{"compound": "La5Rh2O12", "space_group": "C2/m", "method": "r2SCAN", "mean atomic spin moment of rhodium including its induced spin density [μB]": 1.5}
{"compound": "monoclinic Ca2MgRhO6", "space_group": "C2/m", "method": "r2SCAN", "mean atomic spin moment of rhodium including its induced spin density [μB]": 2.83}